Calculated properties

Sr2Mg2Zn in C2/c; r²SCAN; real part ε_1 of the complex permittivity for 633 nm light -10; imaginary relative permittivity (2nk) at 633 nm 11
HfTiInC in P-3m1, no. 164; r²SCAN; real part ε_1 of the complex permittivity for 633 nm light 5.6; imaginary relative permittivity (2nk) at 633 nm 20
Sr2Ag5Zn4 in Fmmm, no. 69; r²SCAN; real part ε_1 of the complex permittivity for 633 nm light -16; imaginary relative permittivity (2nk) at 633 nm 10
TaCoNiRh in Pmmm, no. 47; r²SCAN; real part ε_1 of the complex permittivity for 633 nm light 20; imaginary relative permittivity (2nk) at 633 nm 51
Hf2BiSb in P4mm, no. 99; r²SCAN; real part ε_1 of the complex permittivity for 633 nm light 5.8; imaginary relative permittivity (2nk) at 633 nm 18
Y4MgTe5 in I4/m, no. 87; r2SCAN+rVV10; real part ε_1 of the complex permittivity for 633 nm light -0.98; imaginary relative permittivity (2nk) at 633 nm 3.2
AgHf4S8 in R-3m, no. 166; r²SCAN; real part ε_1 of the complex permittivity for 633 nm light 8.3; imaginary relative permittivity (2nk) at 633 nm 0.30
Ba2Hg in I4/mmm, no. 139; r2SCAN+rVV10; real part ε_1 of the complex permittivity for 633 nm light -6.8; imaginary relative permittivity (2nk) at 633 nm 9.2